PBEsol predicts that rhombohedral MgHf2N (space group R-3m) (initially R-3m) has a density of states within about 0.2 eV of the Fermi level of 0.642 states/eV per atom and a mean Fermi velocity of 3.431 10⁵ m/s.
r2SCAN predicts that Zn2SbTi3O8 (space group R-3m) (+2% biaxial strain in the (10-10) plane) has a volume of 11.8 Å³/atom.
GLLB-SC gives tetragonal HfO2 (uniaxially strained by +1.6% along [110], zero transverse strain) a mean electron effective mass of 1.01 m_e.
PBEsol gives trigonal NbV3CN3 (space group P3m1) a computed band gap of 0.00 eV.
TASK gives triclinic Y2Ag2MgGa2 (space group P1) (chemically ordered, P1) a density of states within about 0.4 eV of the Fermi level of 0.483 states/eV per atom.
r2SCAN+D3(BJ) gives hexagonal Sb2Si3S9 (space group P6_3/m) (biaxial ε∥ = +1%, (0001) plane) a strain normal to the (0001) plane of -0.895 %.
v2-sregTM predicts that orthorhombic ordered MnAl1.5Ga1.5 (space group C222) (biaxial ε∥ = +2.4%, (001) plane) has a density of states within about 0.2 eV of the Fermi level of 0.311 states/eV per atom, a spin polarisation near the Fermi level of 67.37 % and a largest spin moment on one atom of 2.093 μB.
PBEsol gives orthorhombic ordered Hf0.25Ti0.75Ge (space group Pmmm) (applied [100]–[010] shear of +2.25%) a density of states within about 0.2 eV of the Fermi level of 0.553 states/eV per atom, an energy relative to the unstrained cell of 0.983 meV/atom and a shear stress of 0.842 GPa.